crystal, functional, remark, activation energy from the adsorbed reactant [eV]
Al(CH2CHCH2)I(a) → Al(CH2CHCH2)(a) + I(a) on IrAl(110)-Al/Ir, optB88-vdW//rev-vdW-DF2, the same calculation in rev-vdW-DF2 missed its lab check; DFT didn't follow the whole path, 0.54